When SnGeS<sub>2</sub> in R-3m, rhombohedral is calculated with MACE-MPA-0 (machine-learned potential) (remark: without LO-TO splitting), the highest zone-center phonon is 235 cm⁻¹.
When Ni2GeSi in Pmm2 (+2% uniaxial strain along [100]) is calculated with r2SCAN, the calculated band gap is 0.0 eV.
When AgZn<sub>2</sub>GaS<sub>4</sub> in Pmn2<sub>1</sub>, orthorhombic is calculated with PET-OMAD-S (machine-learned potential), the shear modulus (Hill average) is 27.46 GPa, the Young's modulus (Hill average) is 73.18 GPa, the Poisson's ratio (Hill average) is 0.332, the longitudinal speed of sound in a polycrystal is 4.921 km/s, the transverse speed of sound in a polycrystal is 2.466 km/s and the elastic Debye temperature is 303.1 K.
When Cd<sub>4</sub>S<sub>3</sub>Te in P3m1, trigonal (-3.6% (0001) biaxial strain) is calculated with r2SCAN, the energy relative to the unstrained cell is 21.52 meV/atom and the mean in-plane stress, positive in tension is -3.345 GPa.
We ran PBE on antifluorite potassium telluride and found that its Poisson's ratio (Hill average) is 0.275, its longitudinal speed of sound in a polycrystal is 2.985 km/s, its transverse speed of sound in a polycrystal is 1.662 km/s and its elastic Debye temperature is 153.1 K.
When In<sub>2</sub>TeS in Fmmm, orthorhombic (+1% biaxial (001) strain at constant perpendicular cell length) is calculated with WC, the calculated band gap is 0.0 eV.
We ran PW91 on In<sub>2</sub>AlP<sub>2</sub>Sb in I-4m2, tetragonal and found that its volume is 27 Å³ per atom.
When a sheet of MoSe2 (+0.75% biaxial strain in its plane) is calculated with MS2, the hole mass (harmonic mean over directions) is 0.593 m_e, the energy relative to the unstrained cell is 1.299 meV/atom and the mean in-plane stress, positive in tension is 1.042 N/m.
We ran PBEsol on LiAgIn<sub>2</sub>Te<sub>4</sub> in I-4, tetragonal and found that its volume is 33 Å³ per atom.
We ran PET-MAD-S 1.6 (machine-learned potential) on Al5C3N in P63/mmc (+2% uniaxial strain along [0001]) and found that its energy relative to the unstrained cell is 3.929 meV/atom and its uniaxial stress, positive in tension is 5.583 GPa.
We ran PBEsol on gallium in Cmce, orthorhombic (-4.5% biaxial (001) strain at constant perpendicular cell length) and found that its mean distance to the nearest neighbour is 2.407 Å, its shortest distance from Ga to its first shell of neighbours is 2.407 Å and its longest distance from Ga to its first shell of neighbours is 2.664 Å.
When In<sub>2</sub>O<sub>2</sub>Te in I4/mmm, tetragonal (lattice fixed to that of Bi<sub>2</sub>O<sub>2</sub>Te) is calculated with vdW-DF-cx, the density of states within about 0.2 eV of the Fermi level is 0.475 states/eV per atom.
When Hg2Mg2SeSTe2 in #25 is calculated with LDA, the hole mass (harmonic mean over directions) is 0.158 m_e.
When AlP (F-43m) is measured, the microindentation hardness is 5.5 GPa and the Debye temperature is 687 K (300 K). When zincblende aluminium phosphide in F-43m, cubic is calculated with PBE, the Poisson's ratio (Hill average) is 0.262, the Vickers hardness (empirical estimate) is 7.068 GPa, the longitudinal speed of sound in a polycrystal is 7.944 km/s, the transverse speed of sound in a polycrystal is 4.512 km/s and the elastic Debye temperature is 541.9 K.
When Sc2In2AlN5 in Imm2 (+4.5% shear strain between [100] and [010]) is calculated with PBE, the electron effective mass is 0.18 electron masses.
When Y<sub>2</sub>HfZrO<sub>7</sub> in Cm, monoclinic is calculated with MACE-MPA-0 (machine-learned potential), the formation energy is -3.6 eV per atom.
When B20 PtAl is calculated with r2SCAN+SOC, the volume is 14 Å³ per atom.
We ran PET-OMat-S (machine-learned potential) on a two-dimensional (2D) nanosheet of CdZnCl<sub>4</sub> (biaxially strained in plane by +1%) (remark: without LO-TO splitting) and found that its highest zone-center phonon is 233 cm⁻¹.
We ran PBE on LiAg<sub>2</sub>Al in P4/mmm, tetragonal (+1.5% (001) biaxial strain) (remark: doubtful) and found that its energy relative to the unstrained cell is 2.422 meV/atom.
When LaNi<sub>7</sub>In<sub>6</sub> in Ibam, orthorhombic is calculated with PBE, the formation energy is -0.2 eV per atom.
Experimentally, ScAl3C3 (P63/mmc) has a = 3.355, c = 16.776 Å. We ran PBE on ScAl3C3 in P63/mmc and found that its lattice constant a is 3.361 Å, its lattice constant c is 16.78 Å, its density is 3.275 g/cm³ and its mean distance to the nearest neighbour is 2.072 Å.
When Sc<sub>4</sub>GaN<sub>5</sub> in Immm, orthorhombic is calculated with PBEsol, the volume is 11 Å³ per atom.
We ran PET-OMAD-S (machine-learned potential) on Ga<sub>5</sub>InN<sub>6</sub> in P-3m1, trigonal and found that its volume is 10 Å³ per atom.
We ran PET-OMAD-S (machine-learned potential) on Ga2B2N3P in Amm2 and found that its formation energy is -0.2 eV per atom.
When Li<sub>2</sub>BiNbO<sub>6</sub> in Amm2, orthorhombic (ε_[010] = +3%, uniaxial) is calculated with PBE, the longest distance from Nb to its first shell of neighbours is 2.004 Å and the mean transverse strain is -0.774 %.
When RbKBrI in P4/mmm, tetragonal (+2.4% (001) biaxial strain) is calculated with GW (G0W0 from PBE), the calculated smallest direct gap is 6.152 eV.
When AgAu5AlSn in R3m is calculated with RPBE, the formation energy is -0.1 eV per atom.
We ran LDA on PdIn2 in Immm and found that its formation energy is -0.3 eV per atom.
When HfSiC<sub>2</sub> in P3m1, trigonal is calculated with rev-vdW-DF2, the volume is 13 Å³ per atom.
We ran PBEsol on InGaAlN<sub>3</sub> in Cmc2<sub>1</sub>, orthorhombic and found that its calculated band gap is 1.4 eV.
We ran r2SCAN on HfRhSi in P-62m, hexagonal and found that its density is 11.01 g/cm³, its mean distance to the nearest neighbour is 2.562 Å, its lattice constant a is 6.444 Å, its lattice constant c is 3.896 Å and its mean distance from the Si site to its 9 nearest neighbours is 2.630 Å.
When CrTiZrN3 in P3m1 is calculated with LDA (remark: doubtful: it includes the strain energy of another functional's geometry), the formation energy is -1.9 eV per atom.